Simulation summary

| formula | space group | system | observed | method | ionization potential (IP) [eV] |
|---|---|---|---|---|---|
| γ-gallium selenide | - | two-dimensional (2D) nanosheet, 1 layer | GaSe (phase not stated): ionisation energy 5.4 eV | HSE06@PBE | 6.23 |
| (11-20) ordered Hg0.8Zn0.2Se surface | R3m | 8.5 Å film | - | PBEsol | 5.37 |
| Hf3S4Se2 | - | neutral Se-on-S antisite (site 2 of 4) in a sheet, 27-atom cell | - | MS2 | 6.14 |
| (010) GeSn2N4 surface | P2_1/m | 8.3 Å film | - | PBEsol | 5.73 |